DFT results

[DFT (PBE)] AgInO in Cmme: density = 6.380 g/cm³, mean distance to the nearest neighbour = 2.165 Å, lattice constant a = 6.421 Å, lattice constant b = 8.469 Å, lattice constant c = 4.570 Å, mean distance from the Ag site to its 2 nearest neighbours = 2.088 Å
[DFT (PBEsol)] CuCoW₂ in P4/mmm: density = 15.45 g/cm³, mean distance to the nearest neighbour = 2.618 Å, lattice constant a = 2.660 Å, lattice constant c = 7.449 Å, mean distance from the W site to its 14 nearest neighbours = 2.799 Å